Formula; Symmetry; Case; Method; Remark; Result; measured
wurtzite AlP; P63mc; (21-30) surface; r²SCAN; -; E_surf 0.95 J/m²; -
trigonal Zn₂Sb(BO₃)₃; P-3c1; -; r²SCAN; -; electronic part of the relative permittivity at the r²SCAN level 3.47; -
cubic BeWO₄ (beryllium tungstate); Pm-3n; -; HSE06; -; E_form -2.37 eV atom⁻¹; -
(01-12)-oriented rhombohedral LaYSe₂F₂ surface; R-3m; -; r2SCAN+rVV10; -; E_surf 0.64 J/m²; -
LiTaMo3S8; P63/mmc; -; r²SCAN; -; "crystallographic density Dx 5.07 g/cm³; signed distance to the hull of all other phases (positive above) -20 meV/atom; E_coh 4.99 eV atom⁻¹"; -
tetragonal VO(OH) (vanadium oxyhydroxide); I4/m; -; r²SCAN; -; E_form -2.01 eV atom⁻¹; -
rhombohedral Zn₃BeTe₄ (zinc beryllium telluride); R3m; -; r2SCAN+rVV10; -; mean atomic volume 26.7 Å³ per atom; -
titanium dioxide(B); C2/m; -; r²SCAN; -; "weighted surface energy of the Wulff shape 0.78 J/m²; proportion of the equilibrium particle surface occupied by the dominant facet type 36 %; Wulff shape flatness 1.13; degree of elongation of the equilibrium particle shape 1.38; ECS sphericity 0.86; energy of formation for a particle 5 nanometres in size -3.243 eV atom⁻¹"; TiO2 (rutile, P42/mnm): mean surface energy = 2.2 J/m² (surface enthalpy)
LiBC8; C2/m; -; r²SCAN; -; "shear modulus μ 95 GPa; elastic modulus (E) 230 GPa"; -
rhombohedral Ta₄V₂Re₄O₂₉ (tantalum vanadium rhenium oxide); R32; -; r2SCAN+rVV10; -; computed band gap 1.56 eV; -
orthorhombic Li₂SnSe₃ (lithium tin selenide); Cmc2₁; -; r2SCAN+rVV10; -; K0 27 GPa; -
tetragonal ordered RhIn₀.₅Al₀.₅; P4/mmm; -; r²SCAN; -; "crystallographic density Dx 9.72 g/cm³; signed distance to the hull of all other phases (positive above) 25 meV/atom; E_coh 5.03 eV atom⁻¹; DOS at EF 0.30 per eV per atom"; -
orthorhombic Zr₄Ge₃Si₄P; Amm2; -; r²SCAN; -; magnetic moment 0.00 Bohr magnetons per atom; -
monoclinic Y₃SbTe₆; C2/m; -; r2SCAN+rVV10; -; computed band gap 1.43 eV; -
orthorhombic TiGeO₄; Cmmm; -; r²SCAN; -; E_form -2.52 eV atom⁻¹; -
HfMo2O8; P63/m; -; r²SCAN; -; "shear modulus μ 5 GPa; elastic modulus (E) 13 GPa"; -
(001)-oriented monoclinic Ca₅O₄Te surface; P2₁/m; -; r²SCAN; -; ionisation energy 5.81 eV; -
SrPt3O6; Cmmm; -; r²SCAN; -; E_form -1.17 eV atom⁻¹; -
orthorhombic BaPtAs₂ (barium platinum arsenide); Cmcm; -; a learned potential, on a structure that the potential relaxed and DFT didn't; -; "volume of the MLFF-optimized structure without DFT optimization 22.78 Å³ per atom; ΔEf with both energy and relaxation from an ML potential instead of DFT -0.926 eV atom⁻¹; ΔE_MLIP vs. competing phases (MLIP-relaxed, not DFT-relaxed) 12 meV/atom"; -
monoclinic BiBO₃ (bismuth orthoborate); P2₁/c; -; HSE06; -; "computed smallest direct gap 4.54 eV; computed band gap including spin-orbit coupling 3.67 eV"; -
orthorhombic Y₂SnSb (yttrium tin antimonide); Cmcm; (111) facet; r²SCAN; -; vacuum work function 3.89 eV; -
tetragonal Mg₄In₄SiTe₁₂; I-4; interstitial silver; r2SCAN+rVV10; may include the filling of a band; binding energy of a single interstitial Ag atom -0.72 eV; -
(100)-oriented monoclinic GeTa₂O₆ surface; C2/c; -; r2SCAN+rVV10; -; E_surf 0.57 J/m²; -
orthorhombic Mn₂Co₃Ge (manganese cobalt germanide); Cmmm; (132) facet; r²SCAN; -; E_surf 2.08 J/m²; -